First-principles data

formula  symmetry  system  functional  WF [eV]
S3 Sc4(201) surface  Cmmm  -  r2SCAN+rVV10  2.94
N4 Sc2 Zr3(10-12) surface  P-3m1  -  PBEsol  3.02
trinickel boride(010) surface  Pnma  no spin  r2SCAN  4.29
VIr2  I41/amd  (114) surface  r2SCAN  4.91